Task: estimate the r2SCAN result for a sheet of SnSSe.
Answer: theoretical lowest direct band-gap energy E_dir 1.673 eV

Q: What does PBEsol give for Sr3VMnO8 (space group R3m) (+3% biaxial strain in the (0001) plane)?
A: The effective mass of electrons is 1.80 mₑ.